Computed values

formula & case & functional & remark & reaction energy with reactants and products at infinite separation [eV] & reaction energy ΔE from non-interacting reactants to adsorbed products, desorption not included [eV] & desorption energy E$_{des}$ of the gaseous product [eV] \\
\hline
α-cristobalite SiO$_2$(101) with a single-silanol density of 4.9 nm⁻² & reaction O-InMe2* + H → O-InMe* + CH4 (ligand's removal by a hydrogen atom; following O-H* + InMe3 → O-InMe2* + CH4; the grafted In is bonded to one O and one OH of the surface), computational cell spanning 1.63 nm^2 & HSE06-D3(BJ)//r²SCAN+rVV10 with a ωB97M-V cluster correction & not checked against measurements & -1.76 & -1.93 & 0.16 \\